Calculated properties

1. clean ruthenium (0001) surface, reaction Ru(tmm)(CO)3 → Ru(tmm)(CO)2* + CO* (Ru(tmm)(CO)3 = tricarbonyl(trimethylenemethane)ruthenium) at a full inhibitor layer of butylsilane (bound by SiH3(nBu) → SiC4H10* + H2; 6.3 per nm²), less one molecule per cell,, A = 1.57 nm², P = 10 Pa: transition-state theory on optB88-vdW//r2SCAN+rVV10 (remark: not checked against measurements; a higher saddle may lie on the way; a spectator ligand has slipped on or left its metal; from a constrained structure, not a true saddle; other bonds change too; the inhibitors move aside, over an unknown barrier; the reference layer relaxed to a lower form; with estimated vibrations) Arrhenius activation energy referenced to the adsorbed state at 250 °C 3.40 eV, base-10 logarithm of the unimolecular rate constant from the adsorbed state in s⁻¹ at 250 °C -20.3, log10 of the reverse rate constant in s⁻¹ at 250 °C 10.4, log10 of the gross forward rate per site in s⁻¹ at 250 °C, not corrected for the reverse reaction -29.2
2. non-crystalline HfO2 with 6.7 surface OH groups per square nanometer, reaction [C3H3N2]H* + Hf(NMe2)4 → [C3H3N2]Hf(NMe2)3* + HNMe2 (Hf(NMe2)4 = tetrakis(dimethylamido)hafnium) at a full inhibitor layer of imidazole (bound by imidazole + OH* → C3H3N2* + H2O; 3.3 per nm²), slab cell with a surface area of 1.19 nm²: ωB97M-V//r2SCAN+rVV10 (remark: not checked against measurements; one patch of a glass that a learned potential made) TS energy relative to separated reactants -1.00 eV, ΔE, separated reactants → adsorbed products -2.09 eV, E(separated products) − E(separated reactants) -1.29 eV
3. bare TiN(100) surface, reaction Mo(cht)(CO)3 → C10H7MoO3* + H* (by C-H scission, on the surface's metal atoms; Mo(cht)(CO)3 = tricarbonyl(cycloheptatriene)molybdenum) at a full inhibitor layer of ethanol (bound by EtOH → C2H5O* + ½ H2; 6.7 per nm²), less one molecule per cell,, A = 1.78 nm², P = 10 Pa: transition-state theory on rev-vdW-DF2//r2SCAN+rVV10 (remark: not checked against measurements; with estimated vibrations) base-10 logarithm of the unimolecular rate constant from the adsorbed state in s⁻¹ at 250 °C -13.0
4. bare W(110), tris(dimethylamino)silane adsorbed on a full inhibitor layer of butanethiol (bound by BuSH → C4H9S* + ½ H2; 6.1 per nm²), less one molecule per cell,, 1.48 nm² cell: optB88-vdW//r2SCAN+rVV10 (remark: not checked against measurements; the reference layer relaxed to a lower form) adsorption energy for molecular (undissociated) adsorption, negative if favorable -0.76 eV
5. bare Cu(111), reaction Ru(tmm)(CO)3 → Ru(tmm)(CO)2* + CO* (Ru(tmm)(CO)3 = tricarbonyl(trimethylenemethane)ruthenium) at a full inhibitor layer of hexafluoroacetylacetone (enol) (bound by Hhfac → C5HO2F6* + ½ H2; 2.7 per nm²), less one molecule per cell,, 1.48 nm² cell, gas at 10 Pa: transition-state theory on r2SCAN+rVV10 (remark: not checked against measurements; the inhibitors move aside, over an unknown barrier; the product can fall back, so it assumes a further step that takes 1 s; with estimated vibrations) lg(r_net / s⁻¹) per site, competing pathways excluded, T = 150 °C 3.1
6. amorphous SiO2 with 4.1 F per nm², MoOCl4 adsorbed, 1.45 nm² cell: ωB97M-V//r2SCAN+rVV10 (remark: not checked against measurements; one patch of a glass that a learned potential made; the slab has a lower form) adsorption energy for molecular (undissociated) adsorption, negative if favorable -0.77 eV